Computed values

r²SCAN run on PdPtCuIn [F-43m] finished: average partial charge on palladium by Bader partitioning = -0.34 e, average partial charge on platinum by Bader partitioning = -0.83 e, average partial charge on copper by Bader partitioning = 0.28 e, average partial charge on indium by Bader partitioning = 0.89 e
r²SCAN run on ZnPt₄La₂As₃ [P4̄m2] finished: interband ε2 averaged over 800–2500 nm = 26